GFN1-xTB (tight binding) run on tungsten trisulphide (Pm-3m), +1.5% biaxial strain parallel to (001) finished: total energy per atom referenced to zero strain = 9.592 meV per atom, average in-plane normal stress (+ tensile, − compressive) = 3.813 GPa
DFT (r2SCAN) run on Pb2SO5 (C2/m), -1% biaxial strain parallel to (001) finished: total energy per atom referenced to zero strain = 1.300 meV per atom, average in-plane normal stress (+ tensile, − compressive) = -1.069 GPa
r²SCAN+rVV10 run on YSeH (P-6m2), ε_[11-20] = -2.4%, uniaxial finished: total energy per atom referenced to zero strain = 5.227 meV per atom, longitudinal stress in uniaxial tension (+) or compression (−) = -4.232 GPa
GFN1-xTB (tight binding) run on Pb5CdTe6 (C2/m), ε_[100] = -2%, uniaxial finished: total energy per atom referenced to zero strain = 1.640 meV per atom, longitudinal stress in uniaxial tension (+) or compression (−) = -0.848 GPa
DFT (PBE) run on ordered Sn0.5Si0.5O2 (P21), ε_[001] = -0.75%, uniaxial finished: total energy per atom referenced to zero strain = 0.098 meV per atom, longitudinal stress in uniaxial tension (+) or compression (−) = -0.163 GPa
SevenNet-l3i5 (machine-learned potential) run on CuPt-ordered Ga0.5Al0.5As, ε_[0001] = -0.75%, uniaxial finished: total energy per atom referenced to zero strain = 0.390 meV per atom, longitudinal stress in uniaxial tension (+) or compression (−) = -0.705 GPa
r²SCAN+D3(BJ) run on NaSr2LaTi4O12 (P-42m), -1.6% biaxial strain parallel to (001) finished: total energy per atom referenced to zero strain = 6.467 meV per atom, average in-plane normal stress (+ tensile, − compressive) = -5.659 GPa
PET-MAD-S 1.6 (machine-learned potential) run on 2H-aluminum nitride, (10-10)-plane biaxial strain: -2.4%, cell clamped out of plane finished: total energy per atom referenced to zero strain = 18.36 meV per atom, average in-plane normal stress (+ tensile, − compressive) = -12.46 GPa
SevenNet-l3i5 (machine-learned potential) run on Fe5Co2Pt2Ni (P4/mmm), +2% [110] uniaxial strain, lateral dimensions fixed (remark: doubtful: it relaxed to a cell whose proportions differ from the given one's by over 8%) finished: total energy per atom referenced to zero strain = 1.552 meV per atom, longitudinal stress in uniaxial tension (+) or compression (−) = 2.141 GPa
EAM (force field) run on TaW (Cmmm), ε_[010] = +1%, uniaxial finished: total energy per atom referenced to zero strain = 1.508 meV per atom, longitudinal stress in uniaxial tension (+) or compression (−) = 2.895 GPa
PW91 run on CuGaAsBr (I212121), -2.25% uniaxial strain along [100], other dimensions held finished: total energy per atom referenced to zero strain = 2.201 meV per atom, longitudinal stress in uniaxial tension (+) or compression (−) = -1.265 GPa
r²SCAN+D4 run on γ-indium monoselenide, ε_[0001] = -3%, uniaxial finished: total energy per atom referenced to zero strain = 2.534 meV per atom, longitudinal stress in uniaxial tension (+) or compression (−) = -0.925 GPa
PET-OMat-S (machine-learned potential) run on ordered CuGa0.5In0.5Se2 (I-4), -2.4% biaxial strain parallel to (001) finished: total energy per atom referenced to zero strain = 5.702 meV per atom, average in-plane normal stress (+ tensile, − compressive) = -1.619 GPa
DFT (PBE) run on NbMo3N4 (P-6m2), (0001)-plane biaxial strain: +1%, cell clamped out of plane finished: total energy per atom referenced to zero strain = 4.446 meV per atom, average in-plane normal stress (+ tensile, − compressive) = 7.135 GPa
SevenNet-l3i5 (machine-learned potential) run on KLaIrO4 (I4mm), +1.5% biaxial strain in the (110) plane finished: total energy per atom referenced to zero strain = 3.638 meV per atom, average in-plane normal stress (+ tensile, − compressive) = 2.679 GPa
DFT (PBEsol) run on GeSi3O8 (P321), +2% biaxial strain in the (0001) plane finished: total energy per atom referenced to zero strain = 2.035 meV per atom, average in-plane normal stress (+ tensile, − compressive) = 1.161 GPa
PET-MAD-S 1.6 (machine-learned potential) run on δ-molybdenum mononitride (P63mc), -3% biaxial strain parallel to (0001) finished: total energy per atom referenced to zero strain = 26.44 meV per atom, average in-plane normal stress (+ tensile, − compressive) = -15.37 GPa
DFT (PBE) run on CsGaS2-mC16 (C2/c), -1% uniaxial strain along [010] finished: total energy per atom referenced to zero strain = 0.240 meV per atom, longitudinal stress in uniaxial tension (+) or compression (−) = -0.150 GPa
DFT (PBEsol) run on Y3Ge6N11 (P4bm), +1.5% biaxial strain parallel to (001) finished: total energy per atom referenced to zero strain = 3.521 meV per atom, average in-plane normal stress (+ tensile, − compressive) = 3.089 GPa
DFT (PBEsol) run on 2H-silicon carbide (P63mc), -0.75% biaxial strain parallel to (10-10) finished: total energy per atom referenced to zero strain = 2.070 meV per atom, average in-plane normal stress (+ tensile, − compressive) = -4.248 GPa
PET-MAD-S 1.6 (machine-learned potential) run on L11 PtCu, +2% biaxial strain parallel to (0001) finished: total energy per atom referenced to zero strain = 10.96 meV per atom, average in-plane normal stress (+ tensile, − compressive) = 6.166 GPa
PET-OMat-S (machine-learned potential) run on Hf5ZrCN5 (Cm), ε_[001] = -2.4%, uniaxial finished: total energy per atom referenced to zero strain = 7.486 meV per atom, longitudinal stress in uniaxial tension (+) or compression (−) = -8.495 GPa
PET-OMat-S (machine-learned potential) run on InGaAlN3 (P3m1), +1.5% biaxial strain parallel to (11-20) finished: total energy per atom referenced to zero strain = 6.159 meV per atom, average in-plane normal stress (+ tensile, − compressive) = 6.159 GPa
SevenNet-0 (machine-learned potential) run on Ge5Si (Imm2), -0.5% biaxial strain in the (001) plane finished: total energy per atom referenced to zero strain = 0.272 meV per atom, average in-plane normal stress (+ tensile, − compressive) = -0.389 GPa
DFT (PBEsol) run on ordered Cs0.5K0.5Br0.5I0.5 (P4mm), -1% biaxial strain parallel to (100) finished: total energy per atom referenced to zero strain = 0.437 meV per atom, average in-plane normal stress (+ tensile, − compressive) = -0.140 GPa
PET-OMat-S (machine-learned potential) run on ordered Mo0.5W0.5O3 (P4/mmm), +1% biaxial strain parallel to (001) finished: total energy per atom referenced to zero strain = 4.961 meV per atom, average in-plane normal stress (+ tensile, − compressive) = 5.580 GPa
PET-MAD-S 1.6 (machine-learned potential) run on Bi2Te2Se, 2D slab, in-plane strain: -0.75%, biaxial finished: total energy per atom referenced to zero strain = 0.769 meV per atom, avg. in-plane σ2D (tension > 0) = -0.521 N/m
PET-OMAD-S (machine-learned potential) run on InAlO3 (P63/mmc), +1.5% biaxial strain in the (0001) plane, other dimensions held finished: total energy per atom referenced to zero strain = 6.581 meV per atom, average in-plane normal stress (+ tensile, − compressive) = 6.185 GPa
GFN1-xTB (tight binding) run on Ga4Al3P7 (R3m), -1% biaxial strain parallel to (0001) finished: total energy per atom referenced to zero strain = 2.150 meV per atom, average in-plane normal stress (+ tensile, − compressive) = -1.593 GPa
rigid-ion Morse (force field) run on MgZnO2 (P3m1), -0.75% biaxial strain in the (11-20) plane finished: total energy per atom referenced to zero strain = 0.521 meV per atom, average in-plane normal stress (+ tensile, − compressive) = -0.921 GPa
DFT (PBE) run on Sn2NBr, 2D slab, +1.6% in-plane uniaxial strain perpendicular to the shortest lattice vector, other dimensions fixed finished: total energy per atom referenced to zero strain = 0.486 meV per atom, uniaxial stress as force per unit width (positive for tension) = 0.600 N/m
optB88-vdW run on BiAlSb2Te6 (R3m), +2.4% biaxial strain parallel to (0001) finished: total energy per atom referenced to zero strain = 7.805 meV per atom, average in-plane normal stress (+ tensile, − compressive) = 1.512 GPa